Simulation summary

[RPBE//r2SCAN+rVV10] surface-fluorinated monoclinic HfO2(-111) (F coverage: 18.3 atoms/nm²), reaction Hf(DME)* + 4 F* → Hf vacancy + HfF4(DME)(g) (DME = 1,2-dimethoxyethane) at a top Hf atom (originally bonded to 6 F; already out on the surface, 6.3 Å from its lattice site), in a rebuilt form of the surface, 1.31 nm² cell (remark: not checked against measurements; includes a rearrangement of the surface; the surface has many rebuilt forms, and lower ones may exist; the surface is metastable, as it has a lower form): etch product desorption energy = 0.62 eV